Q: What does r2SCAN give for Zr4BeSiB6 (P-6m2)?
A: The net magnetization is 0.00 Bohr magnetons per atom.

Q: What does r2SCAN0 give for caesium hexafluorohafnate (P-3m1)?
A: The net magnetization is 0.00 Bohr magnetons per atom.

Task: estimate the r2SCAN result for VTi10Li5O20 (I-4).
Answer: net magnetization 0.00 Bohr magnetons per atom

Task: estimate the r2SCAN+rVV10 result for Ge4Te3Se (P6_3mc).
Answer: net magnetization 0.00 Bohr magnetons per atom